First-principles data

Crystal & Space group & Case & Method & Remark & Result \\
\hline
zincblende gallium arsenide & F4̄3m, cubic & arsenic antisite on the gallium site complexed with a gallium monovacancy, net spin 0 μB at charge -1 and 1 μB at charge -2 & r²SCAN & such energies were too low in their lab check & vertical photoionization energy (electron release from charge -2) 0.16 eV; vertical emission energy if radiative (hole capture at charge -2) 0.80 eV \\
2×1-reconstructed clean Ge(001) & - & reaction In (second layer) + Ge (top layer) → In (top layer) + Ge (second layer) (direct exchange between the top two layers; the two bonded atoms swap places directly, with no adatom or vacancy to help), 2.56 nm² cell & RPBE//r2SCAN+rVV10 & not checked against measurements; the reference surface relaxed to a lower form & reaction energy -0.46 eV; reaction energy (to the product, at the best site found) -0.54 eV \\
silver & Fm3̄m, cubic & Clᵢ diffusion, under 1 bar of Cl2, as if the solution stayed dilute and no compound formed & RPBE + harmonic transition-state theory on rescaled r2SCAN geometries and vibrations & not checked against measurements & log10 of the permeability in atoms/(m s) (100 °C) -13.8; log10 of the permeability in atoms/(m s) (400 °C) 0.4; log10 of the permeability in atoms/(m s) (800 °C) 7.0 \\
MgO & Fm-3m & Hf on Mg's site, charge +1, spin 1/2, about D4h symmetry, nucleus: O with 1 Hf at 2.08 Å and 5 Mg at 2.14 to 2.17 Å, 2.08 Å from the atom with the most spin, mean of 2 alike & HSE & - & isotropic ¹⁷O hyperfine coupling a 1.60 MHz; axial ¹⁷O hyperfine coupling b (A∥ = a + 2b) -0.74 MHz; quadrupole coupling eQVzz/h of ¹⁷O 0.77 MHz; field-gradient asymmetry η 0.00; net spin on the atom (in its Voronoi cell) 0.005 electrons; net p spin on the atom (in its PAW sphere) -0.007 electrons \\
bare InP(110) & - & reaction Zn(C2H5)2(g) → ZnC2H5* + C2H5* (dissociative adsorption; ZnC2H5 goes to the P atom and C2H5 to the In atom) at two bonded surface atoms (bare In and bare P), 1.47 nm² cell & HSE06-D3(BJ)//r2SCAN+rVV10 & its k-points omit Γ, so the gap may be too wide & theoretical gap of the thin slab with its surface states (before the step) 2.37 eV; highest occupied level of the slab (before the step, relative to vacuum) -5.83 eV; lowest unoccupied level of the slab (before the step, relative to vacuum) -3.46 eV; theoretical gap of the thin slab with its surface states (at the transition state) 2.37 eV; theoretical gap of the thin slab with its surface states (with the products adsorbed) 2.41 eV \\
In substituting for Cu at the (211) twin boundary in θ-CuAl2 & - & substituting for Cu 2.8 Å from the boundary plane, one solute atom per 0.74 nm² & r²SCAN & not checked against measurements; a lower, rearranged form isn't counted & segregation energy from a substitutional site in bulk CuAl2 (negative if bound) 0.29 eV \\
Mo3Si & Pm-3n & Cl trapped at a vacancy of Si, Cl next to 12 Mo & r2SCAN+rVV10 on rescaled r2SCAN geometries & not checked against measurements & binding energy of interstitial Cl to the vacancy (positive if they attract, without zero-point energy) 6.37 eV; binding energy of interstitial Cl to the vacancy (positive if they attract, with zero-point energy from r2SCAN) 6.41 eV \\
adsorbate-free rutile-type SnO₂(110) & - & ordered monolayer of the sulfonic acid C10H5F17O3S (R-SO3H → RSO3* + H*, R = 1H,1H,2H,2H-perfluorodecyl, H* on a surface anion), 1.86 molecules per nm², 2 per cell & r2SCAN+rVV10 on rev-vdW-DF2 geometries & this kind of calculation missed its lab check; sensitive to the slab's thickness; such changes were mostly too negative & change in work function on coating (the step in the vacuum level, with no band bending) -0.80 eV \\
an O vacancy near the interface of amorphous La2O3 on amorphous SiO2 & - & 5.9 Å into the amorphous SiO2 from interface 1, total charge 0, reaction: Si-Si + HF → Si-F + H-Si & r2SCAN+rVV10 & one path at one site in one model; an end point may not be fully relaxed; not checked against measurements & energy of the initial state relative to the neutral site alone and HF in the gas -0.41 eV; energy of the transition state relative to the neutral site alone and HF in the gas 0.54 eV; energy of the final state relative to the neutral site alone and HF in the gas -2.25 eV \\
intermediate in the aqueous cleavage of the Si-Si bond of SiF3-SiH2BH3⁻ (a cluster model of boron-doped silicon) by OH⁻ & - & 3 further explicit waters, etchant at 1 mol/L, associative path; at this point: adduct & B3LYP-D4/C-PCM & continuum solvation is poor at so high a charge & Si-Si distance (bond to the leaving group) 2.348 Å; Si-O distance (new bond) 1.695 Å; angle between the new bond and the bond to the leaving group 123 degrees \\
amorphous In-Zn oxide (In:Zn = 1:5) & - & Zn atom (bonded to 4 O; 2.54 Å from the defect) at interstitial H (charge -1; as a hydroxyl; nearest metals Zn at 2.4 Å, Zn at 2.4 Å, Zn at 2.5 Å, Zn at 2.6 Å and Zn at 2.6 Å) & HSE06 on r2SCAN geometries & such values missed their lab check; a learned potential made the glass; it may ionize in a larger cell; metals trap two of the electrons, and in HSE06 such forms are almost never as stable as charge +1; includes a lasting rearrangement of the glass & quadrupole coupling C_Q of ⁶⁷Zn 18.4 MHz \\
Si adsorbed on free-standing monolayer 1T-HfS₂ & - & - & r2SCAN+rVV10 & the carrier is lower when delocalised; such values missed their lab check & transition level above valence band (0/-1) 2.26 eV; transition level below conduction band (0/-1) -0.64 eV; transition level relative to the vacuum level (0/-1) -4.45 eV \\